freestanding (101)-oriented rutile TiO$_2$ (P42/mnm) film 6 cation layers thick, 2×1 lateral supercell (A = 50 Å²), top and bottom surfaces each carrying 3 H$_2$O / r2SCAN on r2SCAN+rVV10 geometries (remark: not checked against measurements; these methods wrongly put other TiO2 phases below rutile) / formation energy from bulk rutile (P42/mnm) and free H$_2$O molecules at 0 K: -7.1 meV per cation